Computed values

Within r2SCAN+rVV10, the etch step (*Ge)2(*GeF)SiF + F(g) → (*Ge)2SiF2 + *GeF• (F• breaking the Si-Ge dimer bond, from the Si side; Ge in place of three of the site's Si neighbours) on dimer-reconstructed Si(100)-(2×1) surface with each dimer atom capped by one F (1.18 nm² cell) is found to have a change in zero-point energy from the separated reactants to the product of 0.06 eV.
Within r2SCAN+rVV10, the reaction H2O(g) → OH* + H* (dissociative adsorption; OH goes to the Si atom and H to the Ge atom) at neighbouring atoms of two dimers in one row (bare Si and bare Ge) on clean Si(001)-(2×1) (2.36 nm² cell) (remark: the path was followed in a higher electronic state) is found to have a zero-point correction to ΔE_rxn, from the separated reactants to the product of 0.01 eV.
Within r2SCAN+rVV10, the reaction Si-N + HF → Si-F + H-N of one molecule with one Si-N bond in amorphous Si36N22C28H54 (SiCN:H, [H] = 39 at.%) (at one 1.73 Å bond picked as typical, with the attacked Si bonded to 1 H and 3 N, and the leaving N to 3 Si at angles of 100° and 131° to the bond) (remark: the glass is a bond-switching model; the attacked bond doesn't fully break) is found to have a zero-point vibrational energy correction to the reaction energy (isolated molecule and bare glass as reactants) of 0.13 eV.
Within r2SCAN+rVV10, the reaction In(CH3)3(g) → In(CH3)2* + CH3* (dissociative adsorption; In(CH3)2 goes to the As atom and CH3 to the Al atom) at two bonded surface atoms (bare Al and bare As) on clean AlAs(110) (1.36 nm² cell) is found to have a zero-point correction to ΔE_rxn, from the separated reactants to the product of 0.05 eV.
The reaction Ge2H6(g) + Cl* → GeH3* + GeH3Cl(g) (exchange with a surface group; the two bonds swap partners) at a surface Ge atom on Cl-covered Ge(111) (1.25 nm² cell) was studied in r2SCAN+rVV10, where its difference in zero-point energy between the separated products and the separated reactants (products minus reactants) equals 0.02 eV.
Within r2SCAN+rVV10, the reaction BH2* → BH* + H* (decomposition of an adsorbed fragment; the group's H moves to a surface Si atom that is three or more bonds from its site, and its B atom bonds to a surface Si atom that is two bonds from its site) at the two atoms of one dimer (Si-BH2 and Si-H) on otherwise clean Si(001)-2×1, with one P atom just under the site (2.36 nm² cell) (remark: the surface rearranged as it relaxed) is found to have a ZPE(final state) − ZPE(initial state) of -0.03 eV.
Within r2SCAN+rVV10, the reaction Si-N + HF → Si-F + H-N of one molecule with one Si-N bond in vitreous Si3N4 (at one 1.74 Å bond picked as typical, with the attacked Si bonded to 4 N, and the leaving N to 3 Si at angles of 109° and 130° to the bond) (remark: a learned potential made the glass; the molecule splits at another bond first; the attacked bond doesn't fully break) is found to have a zero-point vibrational energy correction to the reaction energy (isolated molecule and bare glass as reactants) of 0.15 eV.
The etch step *Nb + *F → NbF(g) (the Nb is an adatom, and takes F from the terrace) on Nb(110) with 0.8 F/nm² on the terrace (1.23 nm² cell) was studied in r2SCAN+rVV10 (remark: the open-shell product is less sure), where its ΔZPE of reaction with the products at infinite separation equals -0.05 eV.
The reaction O-H* + O-SiH2(NEt2)* → (O)2SiH2* + HNEt2 (later ligand exchange; following O-H* + SiH2(NEt2)2 → O-SiH2(NEt2)* + HNEt2; the grafted Si is bonded to one O of the surface) on OH-terminated amorphous SiO2 (4.1 OH/nm²) (1.45 nm² cell) was studied in r2SCAN+rVV10 (remark: may be largely strain; one patch of a glass that a learned potential made), where its ΔZPE of reaction (to separated products) equals 0.01 eV.
The reaction Si-O + NH3 → Si-NH2 + H-O of one molecule with one Si-O bond in Si32P4O74 supercell representing PSG with Si/P = 8 (at one 1.61 Å bond picked as typical, with the attacked Si bonded to 4 O, and the leaving O to 2 Si at an angle of 156° to the bond) was studied in r2SCAN+rVV10 (remark: the glass is a bond-switching model; other bonds change too; the attacked bond doesn't fully break), where its zero-point vibrational energy correction to the reaction energy (isolated molecule and bare glass as reactants) equals 0.13 eV.
Within r2SCAN+rVV10, the reaction Si-N + HF → Si-F + H-N of one molecule with one Si-N bond in amorphous Hf2Si2O5N2 (at one 1.69 Å bond picked for a low transition state, with the attacked Si bonded to 3 O and 1 N, and the leaving N to 1 Si and 3 Hf at angles of 95°, 97° and 138° to the bond) (remark: a learned potential made the glass; other bonds change too; the molecule falls apart with no barrier; the attacked bond doesn't fully break) is found to have a zero-point vibrational energy correction to the reaction energy (isolated molecule and bare glass as reactants) of 0.09 eV.
The reaction B-N + NH3 → B-NH2 + H-N of one molecule with one B-N bond in amorphous sp²-BN (at one 1.47 Å bond picked as typical, with the attacked B bonded to 3 N, and the leaving N to 3 B at angles of 110° and 122° to the bond) was studied in r2SCAN+rVV10 (remark: the glass is a bond-switching model; other bonds change too; the attacked bond doesn't fully break), where its zero-point vibrational energy correction to the reaction energy (isolated molecule and bare glass as reactants) equals 0.16 eV.
Within r2SCAN+rVV10, the ligand transfer F* + TiCl4 → Cl* + TiFCl3, which hands Cl to a top Ga atom (originally bonded to 3 F and 2 O; already with 1 Cl in place of as many F) on fluorinated β-Ga2O3(010), θ(F) = 11.6 nm⁻² (1.37 nm² cell) (remark: the ligand ends on another atom; the surface is metastable, as it has a lower form) is found to have a reaction ZPE change, ΔZPE_rxn (separated products minus separated reactants) of 0.00 eV.
Within r2SCAN+rVV10, the ligand transfer F* + Si(CH3)4 → CH3* + SiF(CH3)3, which hands CH3 to a top Al atom (originally bonded to 2 O and 2 F) on amorphous Al2O3 with 7.2 F per nm² (1.11 nm² cell) (remark: one patch of a glass that a learned potential made; the product has a lower form; the surface is metastable, as it has a lower form) is found to have a reaction ZPE change, ΔZPE_rxn (separated products minus separated reactants) of -0.01 eV.
The ligand transfer O* + PCl3 → O-PCl2* + Cl*, which hands Cl to a top Hf atom (originally bonded to 5 O) on bare amorphous HfO2 (1.19 nm² cell) was studied in r2SCAN+rVV10 (remark: one patch of a glass that a learned potential made), where its change in zero-point energy from the separated reactants to the product equals 0.04 eV.
Within r2SCAN+rVV10, the reaction Cl* + H* → HCl(g) (recombinative desorption) at neighbouring atoms of two dimers in one row (Si-Cl and C-H) on otherwise bare Si(001)-(2×1) (2.36 nm² cell) (remark: a state with two lone dangling bonds may have a lower, spin-polarized form; other bonds change too; the surface rearranged as it relaxed) is found to have a ΔZPE of reaction (to separated products) of -0.15 eV.
Within r2SCAN+rVV10, the reaction Si-N + NH3 → Si-NH2 + H-N of one molecule with one Si-N bond in Si-rich a-SiN:H with 13 at.% H (Si52N56H16 model) (at one 1.75 Å bond picked as typical, with the attacked Si bonded to 4 N, and the leaving N to 3 Si at angles of 118° and 127° to the bond) (remark: the glass is a bond-switching model; the attacked bond doesn't fully break) is found to have a zero-point vibrational energy correction to the reaction energy (isolated molecule and bare glass as reactants) of 0.13 eV.
Within r2SCAN+rVV10, the etch step *Ru + *Br → RuBr(g) (the Ru is an adatom, and takes Br from the terrace) on Ru(0001) with 1.0 Br per nm² on its terrace (1.01 nm² cell) (remark: the open-shell product is less sure) is found to have a ΔZPE of reaction with the products at infinite separation of -0.05 eV.
Within r2SCAN+rVV10, the etch step *WCl4 + *Cl → WCl5(g) (the W is an adatom, and takes Cl from the terrace) on W(110) with 0.9 Cl per nm² on its terrace (1.13 nm² cell) (remark: the open-shell product is less sure) is found to have a ΔZPE of reaction with the products at infinite separation of -0.02 eV.
The reaction Si-O + H2 → Si-H + H-O of one molecule with one Si-O bond in vitreous HfSiO4 (at one 1.59 Å bond picked for a low transition state, with the attacked Si bonded to 4 O, and the leaving O to 1 Si and 1 Hf at an angle of 103° to the bond) was studied in r2SCAN+rVV10 (remark: a learned potential made the glass; other bonds change too; the attacked bond doesn't fully break), where its zero-point vibrational energy correction to the reaction energy (isolated molecule and bare glass as reactants) equals 0.27 eV.
The etch step CCl4(g) → CCl2 (on 2 Ni) + 2 Cl (each on 1 Si), where the CCl2 is held only through its Cl, with no bond from its C to the surface (CCl4 breaking its C-Cl bond) on NiSi (bare (010) surface, Pnma, b = shortest axis) (1.13 nm² cell) was studied in r2SCAN+rVV10 (remark: a far lower form of the product probably exists; a structure isn't fully relaxed; the surface is metastable, as it has a lower form), where its change in zero-point energy from the separated reactants to the product equals -0.03 eV.
The etch step F2(g) → F (on 1 Al) + F (on 1 N) (F2 breaking its F-F bond) on AlN(10-10) (clean surface) (0.93 nm² cell) was studied in r2SCAN+rVV10, where its zero-point vibrational energy (ZPVE) contribution to the reaction energy from isolated reactants to product equals 0.04 eV.
Within r2SCAN+rVV10, the etch step *ReF + *F → ReF2(g) (the Re is an adatom, and takes F from the terrace) on Re(0001) with 3.8 F/nm² on the terrace (1.05 nm² cell) (remark: the open-shell product is less sure) is found to have a ΔZPE of reaction with the products at infinite separation of -0.03 eV.
Within r2SCAN+rVV10, the reaction GaCH3(g) + H* → GaH(CH3)* (insertion in a surface bond) at a surface Ga atom on H/GaN(0001) (H on three top atoms in four, 1.05 nm² cell) (remark: other bonds change too) is found to have a zero-point correction to ΔE_rxn, from the separated reactants to the product of 0.10 eV.
The reaction O-H* + SiCl4 → O-SiCl3* + HCl (first ligand exchange) on hydroxylated anatase TiO2(001) surface with a terminal OH density of 4.7 nm⁻² (1.28 nm² cell) was studied in r2SCAN+rVV10, where its difference in zero-point energy between the separated products and the separated reactants (products minus reactants) equals -0.09 eV.
Within r2SCAN+rVV10, the reaction Cl* + H* → HCl(g) (recombinative desorption) at neighbouring atoms of two dimers in one row (Si-Cl and Si-H) on otherwise uncovered Si0.75Ge0.25(001)-2×1, commensurate with the silicon lattice at −1.0% strain (2.36 nm² cell) (remark: one random arrangement of the alloy) is found to have a ΔZPE of reaction (to separated products) of -0.08 eV.
Within r2SCAN+rVV10, the ligand transfer F* + BCl3 → Cl* + BFCl2, which hands Cl to a top Al atom (originally bonded to 5 F) on α-AlF3(01-12) at its fivefold site (1.92 nm² cell) (remark: the ligand ends on another atom) is found to have a reaction ZPE change, ΔZPE_rxn (separated products minus separated reactants) of 0.01 eV.
Within r2SCAN+rVV10, the reaction PH3(g) → PH2* + H* (dissociative adsorption) at the two atoms of one dimer (bare As and bare As) on bare GaAs(001)-c(4×4) (β structure) (the dimer is the middle one of its block, 1.28 nm² cell) (remark: other bonds change too) is found to have a zero-point correction to ΔE_rxn, from the separated reactants to the product of 0.03 eV.
The reaction MoOCl4 → MoOCl3* + Cl* (dissociative adsorption) on bare Cu(111) surface (0.88 nm² cell) was studied in r2SCAN+rVV10, where its zero-point correction to ΔE_rxn, from the separated reactants to the product equals -0.01 eV.
The reaction Si-O + HF → Si-F + H-O of one molecule with one Si-O bond in vitreous Si2N2O (at one 1.68 Å bond picked for a low product, with the attacked Si bonded to 3 O and 1 N, and the leaving O to 2 Si at an angle of 89° to the bond) was studied in r2SCAN+rVV10 (remark: a learned potential made the glass; other bonds change too; the molecule splits at another bond first), where its zero-point vibrational energy correction to the reaction energy (isolated molecule and bare glass as reactants) equals 0.12 eV.
The reaction In-O + HF → In-F + H-O of one molecule with one In-O bond in vitreous In2O3 (at one 2.18 Å bond picked as typical, with the attacked In bonded to 6 O, and the leaving O to 4 In at angles of 102°, 104° and 128° to the bond) was studied in r2SCAN+rVV10 (remark: a learned potential made the glass; other bonds change too; the molecule falls apart with no barrier), where its zero-point vibrational energy correction to the reaction energy (isolated molecule and bare glass as reactants) equals 0.11 eV.
The etch step *MoF2 + *F → MoF3(g) (the Mo is an adatom, and takes F from the terrace) on Mo(110) with 3.6 F/nm² on the terrace (1.12 nm² cell) was studied in r2SCAN+rVV10 (remark: the open-shell product is less sure), where its ΔZPE of reaction with the products at infinite separation equals -0.04 eV.